## junction between In0.125Al0.875P and Al0.1875Ga0.8125P on a (001) GaP substrate
HSE06 with spin–orbit coupling results
CBO (Al0.1875Ga0.8125P − In0.125Al0.875P): 0.437 eV
VBO (In0.125Al0.875P − Al0.1875Ga0.8125P): -0.297 eV
computed band gap of In0.125Al0.875P: 2.093 eV
computed band gap of Al0.1875Ga0.8125P: 2.233 eV

## TaV2 on an AlGaN2(000-1) substrate
r2SCAN with HSE06 band edges results
remark: this method failed its lab check
electron barrier height: 2.22 eV
hole barrier height: 1.96 eV

## tetragonal TiAl(110)/cubic InP(110) interface
r2SCAN+rVV10 results
remark: this method failed a lab check: work of separation
work of separation W_sep: 1.96 J/m^2

## ZrSi on an InAlP2(001) substrate
r2SCAN with HSE06 band edges results
remark: this method failed a lab check: a barrier's change between two contacts on one III–V crystal; this method failed a lab check: a barrier's change between two nitrides or other such compounds on Si or Ge
electron barrier height: 1.13 eV
hole barrier height: 1.10 eV

## ScPd on 4H-SiC(0001)
r²SCAN results
specific interfacial energy: 1.57 J/m^2

## largely disordered Cu3Nb/ZrO2 interface, with 7 O/nm² at the interface
r2SCAN with HSE06 band edges results
remark: a learned potential made the glass; doubtful
hole barrier height: 3.668 eV

## monoclinic Ca3V2O8(100)/wurtzite-derived Mg2PN3(100) interface
r2SCAN+rVV10 results
work of separation W_sep: 1.27 J/m^2
shortest interfacial contact distance: 1.96 Å
interface dipole potential: 1.18 eV

## trigonal ZrS2(0001)/orthorhombic V2MoO8(010) interface
r2SCAN+rVV10 results
work of separation W_sep: 0.27 J/m^2
shortest interfacial contact distance: 3.04 Å
interface dipole potential: -0.26 eV